Relaxed structures from a DFT study of these cases:
- C on O's site with added H near the interface of amorphous Al2O3 on amorphous In3GaZn2O8
- C on O's site near the interface of amorphous Al2O3 on amorphous In3GaZn2O8

They can include metastable forms and reference structures, such as a clean host or a free molecule. Learned potentials proposed many of the starting structures, and made any amorphous part.

A periodic cell (Al52CGa10HIn30O157Zn20, charge +1), relaxed in r2SCAN:
271
Lattice="11 0 0 0 11 0 0 0 26.1985" pbc="T T T"
O 0.334 10.077 0.21
O 7.53 9.483 0.264
In 8.213 3.529 0.443
O 5.503 7.154 0.608
In 2.544 3.73 0.673
Zn 3.599 0.345 0.808
Zn 6.97 0.267 0.84
O 9.23 5.199 0.966
Ga 5.71 5.271 1.058
In 3.435 7.448 1.094
In 9.392 9.114 1.105
O 5.971 3.197 1.177
O 1.294 7.731 1.151
O 3.839 5.212 1.425
In 0.102 6.003 1.438
Zn 0.043 2.366 1.644
O 9.17 2.23 1.707
O 3.274 9.663 1.73
O 3.294 2.034 1.938
Zn 1.339 9.738 1.961
O 1.022 3.947 2.265
O 5.863 0.114 2.433
O 9.453 7.484 2.406
O 0.865 0.758 2.595
O 8.871 10.535 2.577
O 6.551 5.644 2.731
Zn 8.483 5.719 2.697
In 5.324 2.12 2.826
O 3.952 7.258 3.138
Zn 4.141 5.207 3.423
Ga 2.347 1.504 3.491
Zn 8.884 2.737 3.533
In 4.318 9.44 3.548
Ga 10.32 0.057 3.59
O 0.581 6.482 3.596
O 0.257 9.411 3.627
O 7.174 1.977 3.921
O 9.467 4.514 3.989
Ga 10.225 7.716 4.111
In 7.292 10.705 4.144
O 4.737 3.557 4.234
O 6.19 8.923 4.202
O 3.611 0.367 4.26
In 0.668 4.396 4.323
Zn 2.32 7.112 4.256
In 6.471 6.883 4.54
O 10.079 1.544 4.602
O 2.648 5.284 4.799
O 1.806 2.548 4.901
O 8.579 7.133 5.012
O 2.983 8.69 5.179
Zn 1.225 9.465 5.352
O 8.959 10.182 5.506
In 6.385 2.849 5.647
O 6.921 4.961 5.644
O 10.904 8.07 5.889
Zn 4.373 0.447 6.039
O 6.441 0.507 5.984
In 3.237 3.872 6.112
In 9 5.011 6.051
O 5.173 6.845 6.181
O 0.115 4.803 6.309
In 9.241 1.053 6.474
Zn 1.31 1.556 6.591
O 4.563 2.324 6.586
O 8.231 2.953 6.751
In 8.955 8.419 6.82
O 1.338 10.613 6.838
Zn 0.441 6.53 7.061
In 3.931 8.174 7.059
Zn 5.95 5.465 7.273
O 4.439 10.175 7.51
O 10.739 1.753 7.653
O 2.145 2.969 7.69
O 9.43 6.444 7.654
O 1.841 7.717 7.842
O 7.24 8.717 7.935
O 4.264 4.701 8.018
In 6.5 10.742 7.987
Ga 1.016 9.443 8.191
O 8.406 0.549 8.36
In 4.048 2.567 8.648
In 7.845 2.778 8.844
O 10.24 9.205 8.787
O 6.013 1.724 8.919
O 6.909 4.839 8.886
In 0.438 3.051 9.07
Zn 8.722 5.606 9.249
O 4.455 7.915 9.158
O 3.183 0.911 9.451
O 9.518 3.851 9.675
Zn 2.353 7.491 9.793
O 1.853 9.577 9.838
In 4.014 10.046 9.756
In 6.628 8.13 9.854
In 4.892 5.249 9.962
In 9.417 0.091 10.09
O 6.137 10.17 10.141
Ga 10.203 8.09 10.333
O 1.864 3.787 10.39
O 8.568 7.205 10.414
Zn 1.593 0.483 10.458
O 10.946 1.404 10.512
O 0.569 6.932 10.575
O 4.672 3.271 10.676
Zn 6.047 1.641 10.895
O 8.059 1.648 10.858
O 3.248 6.267 11.038
O 6.081 6.481 11.132
O 9.879 9.54 11.519
Ga 3.073 2.952 11.555
In 1.398 5.382 11.803
O 3.89 9.428 11.825
O 2.741 1.16 11.938
In 9.325 2.897 11.853
Zn 7.935 6.401 12.152
In 4.539 7.446 12.26
O 10.866 4.023 12.398
O 8.01 4.527 12.601
O 5.511 1.21 12.666
O 6.303 8.525 12.697
Zn 5.589 10.313 12.669
O 2.81 4.12 12.921
C 2.453 0.778 13.272
Ga 9.9 9.05 13.309
O 10.119 1.428 13.494
O 8.741 7.601 13.538
In 2.559 9.584 13.52
O 0.7 5.922 13.822
H 3.258 1.1 13.945
O 0.626 8.69 13.924
Ga 0.884 1.581 13.998
O 3.413 7.595 13.962
Al 10.858 4.42 14.091
Ga 5.912 2.056 14.216
O 5.678 3.905 14.2
Al 7.539 4.255 14.281
Zn 3.896 4.559 14.317
O 7.691 2.463 14.554
In 7.092 8.498 14.594
O 6.317 10.45 14.684
O 0.846 3.222 14.845
Al 0.705 7.223 14.928
O 9.366 9.973 14.872
O 9.377 4.612 15.032
In 9.091 1.111 15.288
O 7.207 5.739 15.371
O 2.914 9.373 15.683
Al 3.571 7.636 15.805
O 1.476 0.99 15.879
O 3.992 5.726 15.899
O 10.187 7.297 15.906
O 5.209 1.587 15.957
Al 8.898 6.054 15.985
O 5.528 7.684 15.972
O 1.879 6.837 16.154
Al 6.116 0.073 16.287
Al 9.689 8.972 16.317
O 2.919 3.432 16.441
Al 5.707 5.855 16.41
Al 1.788 10.416 16.442
Al 1.118 2.651 16.548
O 8.019 8.42 16.642
Al 2.32 5.159 16.7
O 7.783 0.402 16.845
O 10.284 2.125 16.762
Al 4.494 2.849 17.03
O 0.213 9.717 17.022
O 0.574 4.366 17.154
O 5.672 4.179 17.261
Al 9.718 3.648 17.436
O 5.45 9.874 17.392
Al 6.456 8.287 17.502
O 8.816 5.21 17.563
O 3.703 7.872 17.843
O 7.995 2.921 17.916
O 6.527 6.422 17.995
O 2.619 10.58 18.073
Al 7.196 4.485 18.151
Al 4.026 9.508 18.334
Al 7.865 1.253 18.385
O 2.484 5.366 18.452
O 4.138 2.006 18.55
O 1.371 2.413 18.553
Al 0.623 9.651 18.768
Al 2.62 7.032 18.944
Al 2.54 1.162 19.032
Al 1.01 4.446 19.046
O 6.426 0.631 19.21
O 10.227 3.533 19.222
O 1.258 8.099 19.205
O 6.734 8.577 19.26
O 9.293 0.901 19.398
O 10.019 9.14 19.375
Al 10.839 1.85 19.511
O 10.972 5.831 19.493
O 0.79 0.203 19.623
Al 7.129 6.849 19.715
O 7.445 4.783 19.901
Al 9.365 5.085 19.992
Al 10.554 7.486 19.986
Al 5.073 1.575 20.06
O 8.836 6.853 20.079
O 4.42 9.45 20.124
Al 6.297 10.025 20.317
Al 9.377 10.417 20.369
O 3.358 6.833 20.531
O 3.297 0.957 20.605
O 1.804 4.285 20.826
O 5.854 6.423 20.885
O 5.901 2.86 21.016
O 7.874 10.25 21.13
O 0.44 1.948 21.228
Al 6.084 4.67 21.347
Al 4.742 7.787 21.296
O 5.515 0.389 21.432
Al 0.895 0.24 21.593
Al 2.88 5.506 21.586
O 1.998 9.854 21.591
Al 3.737 10.469 21.596
O 9.778 4.673 21.654
O 0.044 7.494 21.685
O 10.331 10.482 21.82
O 6.063 8.823 21.949
Al 1.333 3.136 22.098
O 4.304 4.609 22.177
Al 6.474 1.686 22.375
Al 1.625 8.196 22.416
Al 0.034 5.791 22.556
O 3.565 8.331 22.587
O 8.139 2.303 22.722
O 1.823 6.321 22.746
Al 7.43 9.589 22.704
O 7.128 4.883 22.848
O 2.732 2.501 23.03
Al 8.764 4.125 23.007
O 0.581 4.083 23.334
O 3.927 10.951 23.365
O 1.013 0.537 23.453
Al 4.112 3.477 23.539
O 8.856 8.883 23.493
Al 10.306 9.961 23.488
O 6.935 0.095 23.593
O 5.544 2.442 23.713
O 9.739 5.889 23.799
Al 2.641 0.967 23.937
O 0.675 8.859 23.878
O 4.917 6.427 24.05
Al 4.082 7.911 24.217
Al 8.561 1.574 24.309
Al 6.469 5.768 24.258
Al 5.352 10.808 24.416
Al 9.15 7.369 24.463
O 9.795 0.323 24.589
O 9.31 3.366 24.617
O 5.333 9.09 24.827
O 7.463 7.11 24.879
Al 0.04 3.859 24.987
O 3.962 3.406 25.32
O 2.744 8.043 25.33
Al 0.511 0.611 25.367
O 2.323 0.656 25.599
Al 5.648 2.608 25.615
O 6.526 4.596 25.579
Al 0.959 8.424 25.64
O 7.431 1.798 25.668
O 10.198 7.803 25.794
O 5.152 0.79 25.867
O 0.411 2.333 25.868
Al 6.489 8.227 25.87
O 1.004 4.961 25.968

A periodic cell (Al52CGa10HIn30O157Zn20, charge +1), relaxed in r2SCAN:
271
Lattice="11 0 0 0 11 0 0 0 26.1985" pbc="T T T"
O 0.325 10.069 0.219
O 7.532 9.472 0.264
In 8.223 3.514 0.426
O 5.518 7.152 0.621
In 2.547 3.731 0.668
Zn 6.929 0.244 0.809
Zn 3.59 0.339 0.794
O 9.227 5.18 0.996
Ga 5.716 5.266 1.06
In 3.448 7.442 1.118
In 9.394 9.113 1.094
O 5.965 3.19 1.165
O 1.304 7.733 1.169
O 3.843 5.204 1.441
In 0.092 6.019 1.431
Zn 0.038 2.392 1.648
O 9.169 2.233 1.727
O 3.271 9.663 1.739
O 3.284 2.029 1.938
Zn 1.337 9.728 1.97
O 1.039 3.947 2.289
O 5.848 0.105 2.429
O 9.459 7.482 2.405
O 0.858 0.778 2.6
O 8.869 10.524 2.587
Zn 8.47 5.719 2.711
In 5.327 2.113 2.808
O 6.538 5.628 2.75
O 3.953 7.247 3.173
Zn 4.12 5.166 3.444
Ga 2.332 1.536 3.504
Ga 10.323 0.074 3.569
Zn 8.876 2.729 3.553
O 0.59 6.491 3.615
O 0.256 9.425 3.643
In 4.302 9.451 3.558
O 7.168 1.967 3.937
O 9.458 4.507 4.009
Ga 10.221 7.721 4.107
In 7.274 10.702 4.133
O 4.71 3.505 4.234
O 6.167 8.921 4.218
O 3.558 0.362 4.27
In 0.659 4.416 4.33
Zn 2.331 7.103 4.297
O 10.084 1.528 4.638
In 6.425 6.878 4.552
O 1.775 2.554 4.947
O 2.655 5.269 4.853
O 8.557 7.118 4.998
O 2.965 8.711 5.206
Zn 1.202 9.481 5.379
O 8.9 10.18 5.525
In 6.32 2.842 5.644
O 6.877 4.96 5.663
O 10.874 8.082 5.891
Zn 4.296 0.493 6.041
O 6.341 0.491 5.953
In 8.972 5.014 6.049
In 3.153 3.869 6.225
O 5.139 6.876 6.221
O 0.111 4.814 6.322
In 9.221 1.035 6.492
Zn 1.183 1.587 6.597
O 4.502 2.344 6.648
O 8.194 2.93 6.729
In 8.918 8.414 6.795
O 1.279 10.645 6.865
Zn 0.409 6.551 7.069
In 3.911 8.247 7.079
Zn 5.882 5.455 7.277
O 4.312 10.3 7.607
O 9.395 6.449 7.653
O 10.659 1.767 7.755
O 2.116 2.844 7.818
O 7.161 8.703 7.846
O 1.802 7.759 7.854
In 6.464 10.736 7.94
O 4.202 4.669 8.054
Ga 0.996 9.487 8.236
O 8.38 0.487 8.35
In 3.98 2.475 8.76
In 7.805 2.783 8.799
O 10.238 9.215 8.824
O 5.952 1.681 8.863
O 6.899 4.816 8.861
O 4.426 7.999 9.15
In 0.446 2.931 9.25
Zn 8.702 5.614 9.256
O 9.503 3.868 9.749
Zn 2.322 7.502 9.773
In 6.59 8.123 9.759
In 4.025 10.088 9.829
O 1.892 9.598 9.868
In 4.867 5.203 9.969
In 9.446 0.141 10.094
O 6.159 10.17 10.125
O 3.274 1.043 10.187
O 8.531 7.239 10.393
Ga 10.183 8.088 10.357
O 0.075 1.297 10.642
O 1.9 3.644 10.553
O 0.54 6.902 10.607
O 8.042 1.705 10.701
O 4.765 3.265 10.715
Zn 6.043 1.456 10.808
Zn 1.651 0.21 11.041
O 3.231 6.296 10.974
O 6.043 6.5 11.035
O 9.897 9.563 11.521
Ga 3.243 2.879 11.698
In 8.954 3.115 11.847
In 1.441 5.351 11.802
O 3.998 9.442 11.91
Zn 7.805 6.631 12.181
In 4.541 7.385 12.263
O 10.858 3.746 12.434
O 5.872 1.107 12.635
O 7.928 4.725 12.658
O 6.36 8.348 12.742
Zn 5.703 10.223 12.753
O 2.918 4.296 12.867
O 3.222 1.53 12.983
Ga 0.42 1.931 12.958
C 2.044 0.785 13.07
O 9.692 1.409 13.191
Ga 9.92 9.106 13.316
In 2.534 9.509 13.447
O 8.806 7.648 13.57
O 0.654 5.819 13.801
O 0.642 8.611 13.842
O 3.409 7.564 13.948
H 1.797 0.641 14.147
Al 10.867 4.316 14.147
Ga 5.896 2.072 14.155
O 5.64 3.919 14.174
Al 7.469 4.311 14.324
Zn 3.829 4.493 14.436
O 7.662 2.546 14.591
O 0.774 2.904 14.635
In 7.132 8.417 14.656
O 6.328 10.341 14.698
Al 0.689 7.17 14.878
O 9.504 10.038 14.893
O 9.385 4.59 15.034
In 9.086 1.15 15.209
O 7.229 5.796 15.383
O 2.959 9.442 15.58
Al 3.592 7.646 15.795
O 5.223 1.566 15.873
O 4.018 5.791 15.935
O 10.21 7.299 15.898
Al 8.943 6.04 15.997
O 5.563 7.712 15.996
O 1.882 6.857 16.102
O 2.973 3.524 16.235
Al 6.114 0.054 16.265
Al 9.77 9 16.337
Al 1.155 2.633 16.358
Al 5.72 5.894 16.448
Al 1.924 10.411 16.549
O 1.978 1.114 16.728
O 10.347 2.08 16.676
Al 2.323 5.194 16.686
O 8.085 8.466 16.662
O 7.783 0.409 16.791
Al 4.518 2.861 16.912
O 0.616 4.313 16.98
O 0.312 9.726 16.997
O 5.71 4.186 17.208
Al 9.752 3.599 17.395
O 5.46 9.87 17.414
O 8.849 5.179 17.545
Al 6.523 8.31 17.518
O 3.734 7.81 17.837
O 8.02 2.893 17.853
O 6.571 6.436 17.998
Al 7.231 4.455 18.129
O 2.613 10.3 18.235
Al 7.882 1.232 18.349
O 4.179 2.028 18.418
O 2.488 5.331 18.435
Al 4.101 9.406 18.414
Al 2.527 1.186 18.743
O 1.407 2.583 18.79
Al 0.751 9.635 18.772
Al 2.655 6.982 18.965
Al 1.067 4.383 19.095
O 6.444 0.624 19.19
O 10.191 3.518 19.182
O 1.281 8.03 19.2
O 6.779 8.581 19.273
O 10.089 9.122 19.319
O 9.305 0.897 19.369
O 10.998 5.781 19.445
Al 10.861 1.87 19.542
O 0.782 0.236 19.574
Al 7.164 6.837 19.719
O 7.459 4.769 19.88
Al 10.606 7.454 19.944
Al 5.054 1.579 19.97
Al 9.391 5.06 19.966
O 8.876 6.834 20.054
O 4.487 9.388 20.177
Al 6.338 10.029 20.335
Al 9.417 10.392 20.309
O 3.33 0.927 20.401
O 3.392 6.807 20.552
O 1.797 4.332 20.898
O 5.886 6.423 20.892
O 5.878 2.866 20.97
O 7.92 10.255 21.117
O 0.401 1.935 21.28
Al 6.09 4.665 21.337
Al 4.78 7.789 21.338
O 5.52 0.401 21.403
Al 0.911 0.228 21.52
Al 3.753 10.533 21.509
O 9.802 4.655 21.64
Al 2.899 5.521 21.649
O 0.097 7.458 21.65
O 2.038 9.86 21.553
O 10.371 10.433 21.766
O 6.12 8.817 21.988
Al 1.329 3.126 22.105
O 4.317 4.598 22.206
Al 6.467 1.707 22.322
Al 1.655 8.182 22.414
Al 0.063 5.777 22.549
O 3.57 8.291 22.606
O 8.132 2.303 22.699
Al 7.498 9.594 22.701
O 7.141 4.871 22.838
O 1.84 6.323 22.808
O 2.726 2.441 23.01
Al 8.779 4.111 22.99
O 3.935 10.937 23.316
O 0.987 0.457 23.446
O 0.596 4.069 23.353
Al 4.101 3.431 23.528
O 8.922 8.902 23.495
Al 10.386 9.998 23.46
O 6.972 0.099 23.59
O 5.545 2.418 23.695
O 9.758 5.891 23.783
Al 2.618 0.898 23.91
O 0.703 8.833 23.876
O 4.948 6.435 24.069
Al 4.088 7.903 24.233
Al 8.517 1.53 24.278
Al 6.495 5.763 24.25
Al 9.184 7.378 24.447
Al 5.361 10.803 24.375
O 9.793 0.328 24.584
O 9.304 3.358 24.61
O 5.331 9.096 24.836
O 7.49 7.115 24.865
Al 0.031 3.852 24.991
O 3.962 3.393 25.31
Al 0.495 0.609 25.38
O 2.76 8.034 25.36
O 2.313 0.629 25.581
Al 5.647 2.598 25.602
O 6.54 4.596 25.581
Al 0.973 8.411 25.641
O 7.423 1.789 25.665
O 5.146 0.775 25.844
O 10.218 7.775 25.807
O 0.415 2.33 25.879
Al 6.495 8.215 25.854
O 0.994 4.95 25.985

A periodic cell (Al52CGa10HIn30O157Zn20, charge +1), relaxed in r2SCAN:
271
Lattice="11 0 0 0 11 0 0 0 26.1985" pbc="T T T"
O 0.32 10.069 0.214
O 7.531 9.477 0.253
In 8.22 3.526 0.416
O 5.517 7.159 0.612
In 2.546 3.752 0.656
Zn 6.934 0.245 0.816
Zn 3.584 0.347 0.79
O 9.219 5.19 1
Ga 5.717 5.276 1.055
In 3.451 7.458 1.12
In 9.39 9.112 1.085
O 5.967 3.201 1.157
O 1.305 7.74 1.165
O 3.842 5.223 1.433
In 0.086 6.032 1.424
Zn 0.038 2.423 1.636
O 9.17 2.245 1.714
O 3.268 9.676 1.743
O 3.285 2.044 1.922
Zn 1.334 9.724 1.964
O 1.033 3.981 2.274
O 5.841 0.117 2.429
O 9.459 7.492 2.407
O 0.862 0.796 2.566
O 8.855 10.53 2.567
O 6.528 5.646 2.749
Zn 8.461 5.736 2.713
In 5.327 2.124 2.796
O 3.938 7.271 3.18
Zn 4.123 5.194 3.434
Ga 10.323 0.096 3.517
Ga 2.331 1.549 3.481
Zn 8.87 2.746 3.537
O 0.592 6.521 3.618
O 0.251 9.448 3.639
In 4.288 9.467 3.571
O 7.166 1.974 3.935
O 9.452 4.521 4.009
Ga 10.216 7.741 4.114
In 7.267 10.709 4.134
O 4.712 3.527 4.207
O 6.162 8.93 4.194
O 3.535 0.374 4.281
In 0.66 4.448 4.318
Zn 2.327 7.132 4.321
O 10.07 1.529 4.595
In 6.424 6.901 4.563
O 2.668 5.295 4.847
O 1.779 2.59 4.905
O 8.558 7.142 5.003
O 2.958 8.74 5.241
Zn 1.19 9.514 5.384
O 8.869 10.187 5.539
In 6.311 2.89 5.615
O 6.868 5.007 5.659
O 10.868 8.111 5.899
Zn 4.297 0.514 6.048
O 6.318 0.48 5.954
In 8.977 5.017 6.053
In 3.14 3.888 6.215
O 0.129 4.864 6.305
O 5.16 6.946 6.262
In 9.199 1.06 6.453
Zn 1.169 1.615 6.531
O 4.52 2.381 6.621
O 8.14 2.956 6.713
In 8.907 8.425 6.81
O 1.162 10.685 6.872
Zn 0.412 6.584 7.07
In 3.904 8.284 7.131
Zn 5.884 5.491 7.284
O 10.607 2.061 7.518
O 9.388 6.453 7.652
O 4.285 10.351 7.661
O 2.152 2.803 7.791
O 1.801 7.776 7.881
O 7.177 8.741 7.911
In 6.461 10.764 7.954
O 4.193 4.706 8.055
Ga 0.973 9.501 8.238
O 8.393 0.537 8.336
In 4.029 2.529 8.721
In 7.823 2.792 8.797
O 10.224 9.187 8.837
O 5.965 1.703 8.876
O 6.886 4.834 8.867
In 0.427 2.949 9.159
O 4.42 8.027 9.213
Zn 8.682 5.626 9.25
O 9.499 3.888 9.755
Zn 2.321 7.525 9.818
In 6.593 8.165 9.826
O 1.91 9.655 9.833
In 4.012 10.151 9.895
In 4.869 5.257 9.976
In 9.346 0.08 10.118
O 6.151 10.216 10.154
O 3.292 1.183 10.269
O 10.992 1.253 10.366
O 8.534 7.231 10.408
Ga 10.191 8.067 10.371
O 1.867 3.688 10.476
O 0.557 6.899 10.649
O 8.022 1.711 10.736
O 4.778 3.32 10.705
Zn 6.041 1.567 10.848
Zn 1.547 0.275 10.959
O 3.232 6.295 11.034
O 6.053 6.518 11.09
Ga 3.194 2.799 11.538
O 9.881 9.54 11.539
In 9.075 3.078 11.82
In 1.455 5.294 11.822
O 3.95 9.494 11.954
Zn 7.837 6.561 12.177
In 4.537 7.466 12.268
O 10.946 3.593 12.522
O 5.713 1.178 12.662
O 8.019 4.672 12.665
O 6.357 8.444 12.727
Zn 5.673 10.282 12.775
C 1.849 0.544 12.914
O 2.901 4.107 12.87
O 3.043 1.479 13.054
O 9.622 1.353 13.248
Ga 0.392 1.716 13.256
Ga 9.924 9.054 13.327
In 2.481 9.562 13.542
O 8.785 7.607 13.57
H 2.857 2.036 13.832
O 0.715 5.727 13.835
O 0.632 8.519 13.822
O 3.401 7.56 13.958
Ga 5.937 2.099 14.195
O 5.693 3.948 14.155
Al 10.928 4.225 14.202
Al 7.534 4.292 14.328
Zn 3.919 4.638 14.299
In 7.144 8.446 14.642
O 7.672 2.539 14.677
O 6.359 10.386 14.705
O 0.835 2.82 14.751
Al 0.711 7.11 14.879
O 9.501 9.985 14.905
O 9.434 4.538 15.075
In 9.057 1.092 15.275
O 7.269 5.764 15.39
O 3.002 9.401 15.642
Al 3.611 7.626 15.801
O 5.204 1.57 15.881
O 4.045 5.762 15.895
O 10.232 7.256 15.901
Al 8.966 6.008 16.013
O 5.587 7.692 15.979
O 1.905 6.826 16.11
Al 6.095 0.054 16.285
O 2.963 3.496 16.286
Al 9.79 8.952 16.343
Al 5.748 5.872 16.432
Al 1.178 2.599 16.506
Al 1.935 10.379 16.557
O 10.345 2.036 16.738
Al 2.341 5.162 16.681
O 8.1 8.439 16.662
O 7.762 0.384 16.83
O 2.021 1.071 16.773
Al 4.509 2.859 16.938
O 0.602 4.311 17.002
O 0.323 9.695 16.998
O 5.71 4.177 17.215
Al 9.742 3.581 17.398
O 5.459 9.845 17.41
Al 6.536 8.291 17.512
O 8.85 5.162 17.568
O 3.764 7.764 17.843
O 8.011 2.877 17.867
O 6.577 6.422 17.995
Al 7.226 4.442 18.139
O 2.612 10.248 18.257
Al 7.87 1.221 18.378
O 4.181 2.008 18.438
O 2.497 5.309 18.432
Al 4.109 9.368 18.416
Al 2.529 1.146 18.743
O 1.4 2.564 18.727
Al 0.768 9.612 18.776
Al 2.663 6.957 18.964
Al 1.059 4.376 19.079
O 6.431 0.603 19.204
O 10.192 3.503 19.186
O 1.285 8 19.197
O 6.782 8.568 19.27
O 10.1 9.108 19.32
O 9.298 0.88 19.382
Al 10.853 1.851 19.521
O 10.997 5.768 19.451
O 0.787 0.228 19.555
Al 7.163 6.826 19.719
O 7.456 4.754 19.887
Al 10.606 7.439 19.944
Al 5.044 1.56 19.986
Al 9.389 5.048 19.961
O 8.875 6.822 20.05
O 4.491 9.367 20.181
Al 6.334 10.01 20.341
Al 9.413 10.37 20.31
O 3.317 0.905 20.413
O 3.395 6.792 20.554
O 1.804 4.309 20.88
O 5.886 6.41 20.89
O 5.875 2.848 20.975
O 7.918 10.239 21.121
O 0.412 1.926 21.254
Al 6.089 4.652 21.336
Al 4.781 7.771 21.344
O 5.512 0.383 21.414
Al 0.914 0.22 21.504
O 2.026 9.84 21.54
Al 3.746 10.502 21.516
O 9.795 4.65 21.639
Al 2.896 5.502 21.64
O 0.089 7.45 21.651
O 10.373 10.43 21.759
O 6.123 8.8 21.993
Al 1.329 3.115 22.094
O 4.316 4.586 22.204
Al 6.465 1.691 22.326
Al 1.65 8.171 22.407
Al 0.058 5.769 22.545
O 3.566 8.297 22.601
O 8.129 2.295 22.698
Al 7.498 9.585 22.707
O 7.138 4.863 22.836
O 1.838 6.311 22.796
O 2.722 2.434 23.008
Al 8.772 4.099 22.983
O 0.594 4.061 23.339
O 3.926 10.926 23.32
O 0.982 0.45 23.434
Al 4.099 3.421 23.524
O 8.93 8.905 23.497
Al 10.395 10.004 23.456
O 6.97 0.095 23.59
O 5.542 2.405 23.696
O 9.764 5.886 23.787
Al 2.61 0.891 23.905
O 0.704 8.827 23.872
O 4.951 6.445 24.048
Al 6.495 5.768 24.24
Al 4.088 7.909 24.229
Al 8.515 1.528 24.28
Al 9.189 7.378 24.442
Al 5.357 10.807 24.375
O 9.794 0.331 24.583
O 9.3 3.357 24.605
O 5.33 9.1 24.831
O 7.492 7.12 24.855
Al 0.028 3.859 24.978
O 3.962 3.398 25.305
Al 0.489 0.614 25.385
O 2.762 8.037 25.357
O 2.306 0.628 25.577
Al 5.645 2.597 25.601
O 6.539 4.607 25.575
Al 0.974 8.411 25.637
O 7.42 1.791 25.664
O 5.143 0.777 25.845
O 10.221 7.77 25.807
Al 6.496 8.219 25.845
O 0.416 2.34 25.869
O 0.988 4.962 25.97
